Within r2SCAN+U, CaLa2FeO6 (P-1) is found to have a density of states effective mass for electrons of 4.1 m_0, a 300 K effective density of conduction-band states NC of 2.1e+20 cm⁻³, an energy difference from the first conduction band to the next with the same spin of 0.01 eV, an effective mass of holes of 14 m_0, an effective hole mass for density of states calculations of 13 m_0 and an effective DOS Nv (T = 300 K) of 1.2e+21 cm⁻³. Cs5OBrCl2 (Immm) was studied in r2SCAN+rVV10, where its density of states effective mass for electrons equals 0.43 m_0, its 300 K effective density of conduction-band states NC equals 7.2e+18 cm⁻³, its spacing of the two lowest CBs equals 0.86 eV, its effective mass of holes equals 0.97 m_0, its effective hole mass for density of states calculations equals 5.9 m_0 and its effective DOS Nv (T = 300 K) equals 3.6e+20 cm⁻³. Within r2SCAN+rVV10, Cs2RbAs (P6_3/mmc) is found to have a density of states effective mass for electrons of 0.20 m_0, a 300 K effective density of conduction-band states NC of 2.2e+18 cm⁻³, a spacing of the two lowest CBs of 1.58 eV, an effective mass of holes of 1.8 m_0, an effective hole mass for density of states calculations of 3.5 m_0 and an effective DOS Nv (T = 300 K) of 1.6e+20 cm⁻³. Within r2SCAN+rVV10, Ag2CdSnTe4 (I-42m) is found to have a density of states effective mass for electrons of 0.040 m_0, a 300 K effective density of conduction-band states NC of 2e+17 cm⁻³, a spacing of the two lowest CBs of 1.65 eV, an effective mass of holes of 0.44 m_0, an effective hole mass for density of states calculations of 0.99 m_0 and an effective DOS Nv (T = 300 K) of 2.5e+19 cm⁻³. Within r2SCAN+rVV10, CsAlGeSe3 (Cmcm) is found to have a density of states effective mass for electrons of 1.1 m_0, a 300 K effective density of conduction-band states NC of 2.8e+19 cm⁻³, a spacing of the two lowest CBs of 0.42 eV, an effective mass of holes of 0.37 m_0, an effective hole mass for density of states calculations of 0.79 m_0 and an effective DOS Nv (T = 300 K) of 1.8e+19 cm⁻³. Sr2FeAs2O6 (C2/m) was studied in r2SCAN+U, where its density of states effective mass for electrons equals 1.0 m_0, its 300 K effective density of conduction-band states NC equals 2.6e+19 cm⁻³, its energy difference from the first conduction band to the next with the same spin equals 0.60 eV, its absolute energy difference between the majority- and minority-spin conduction band edges equals 0.39 eV, its effective mass of holes equals 15 m_0 and its effective hole mass for density of states calculations equals 11 m_0. Within DFT-r2SCAN, Li2AgRuCl8 (P2/m) is found to have a density of states effective mass for electrons of 4.3 m_0, a 300 K effective density of conduction-band states NC of 2.3e+20 cm⁻³, an energy difference from the first conduction band to the next with the same spin of 0.02 eV, an effective mass of holes of 1.1 m_0, an effective hole mass for density of states calculations of 3.2 m_0 and an effective DOS Nv (T = 300 K) of 1.4e+20 cm⁻³. Within r2SCAN+rVV10, Rb2Sc2ZrS6 (C2/m) is found to have a density of states effective mass for electrons of 1.9 m_0, a 300 K effective density of conduction-band states NC of 6.6e+19 cm⁻³, a spacing of the two lowest CBs of 0.25 eV, an effective mass of holes of 0.70 m_0, an effective hole mass for density of states calculations of 1.9 m_0 and an effective DOS Nv (T = 300 K) of 6.5e+19 cm⁻³. SrAgScS3 (P21/m) was studied in DFT-r2SCAN, where its density of states effective mass for electrons equals 0.72 m_0, its 300 K effective density of conduction-band states NC equals 1.5e+19 cm⁻³, its spacing of the two lowest CBs equals 0.39 eV, its effective mass of holes equals 0.86 m_0, its effective hole mass for density of states calculations equals 1.3 m_0 and its effective DOS Nv (T = 300 K) equals 3.6e+19 cm⁻³. Re2O3(PO4)2 (Pnma) was studied in DFT-r2SCAN, where its density of states effective mass for electrons equals 5.7 m_0, its 300 K effective density of conduction-band states NC equals 3.4e+20 cm⁻³, its energy difference from the first conduction band to the next with the same spin equals 0.00 eV, its absolute energy difference between the majority- and minority-spin conduction band edges equals 0.00 eV, its effective mass of holes equals 1.8 m_0 and its effective hole mass for density of states calculations equals 1.4 m_0. Within r2SCAN+rVV10, C17H10ClF4N3 (P-1) is found to have a density of states effective mass for electrons of 11 m_0, a 300 K effective density of conduction-band states NC of 9.1e+20 cm⁻³, a spacing of the two lowest CBs of 0.00 eV, an effective mass of holes of 15 m_0, an effective hole mass for density of states calculations of 11 m_0 and an effective DOS Nv (T = 300 K) of 9.2e+20 cm⁻³. K3Pr2HoTe6 (C2/m) was studied in r2SCAN+rVV10, where its density of states effective mass for electrons equals 1.3 m_0, its 300 K effective density of conduction-band states NC equals 3.9e+19 cm⁻³, its spacing of the two lowest CBs equals 0.20 eV, its effective mass of holes equals 0.55 m_0, its effective hole mass for density of states calculations equals 0.99 m_0 and its effective DOS Nv (T = 300 K) equals 2.5e+19 cm⁻³. K2PaF6 (P42/mnm) was studied in DFT-r2SCAN, where its density of states effective mass for electrons equals 2.7 m_0, its 300 K effective density of conduction-band states NC equals 1.1e+20 cm⁻³, its energy difference from the first conduction band to the next with the same spin equals 0.00 eV, its absolute energy difference between the majority- and minority-spin conduction band edges equals 0.06 eV, its effective hole mass for density of states calculations equals 24 m_0 and its effective DOS Nv (T = 300 K) equals 2.9e+21 cm⁻³. Within DFT-r2SCAN, K3Sc3SnS8 (R-3m) is found to have a density of states effective mass for electrons of 0.50 m_0, a 300 K effective density of conduction-band states NC of 8.9e+18 cm⁻³, a spacing of the two lowest CBs of 1.45 eV, an effective mass of holes of 0.88 m_0, an effective hole mass for density of states calculations of 2.0 m_0 and an effective DOS Nv (T = 300 K) of 7.1e+19 cm⁻³. ZnCrP2O7 (P21/c) was studied in r2SCAN+U, where its density of states effective mass for electrons equals 14 m_0, its 300 K effective density of conduction-band states NC equals 1.3e+21 cm⁻³, its energy difference from the first conduction band to the next with the same spin equals 0.00 eV, its effective mass of holes equals 17 m_0, its effective hole mass for density of states calculations equals 17 m_0 and its effective DOS Nv (T = 300 K) equals 1.7e+21 cm⁻³. Within DFT-r2SCAN, SrCuO2 (Cmcm) is found to have a density of states effective mass for electrons of 9.2 m_0, a 300 K effective density of conduction-band states NC of 7e+20 cm⁻³, an energy difference from the first conduction band to the next with the same spin of 0.11 eV, an effective mass of holes of 0.91 m_0, an effective hole mass for density of states calculations of 4.6 m_0 and an effective DOS Nv (T = 300 K) of 2.5e+20 cm⁻³.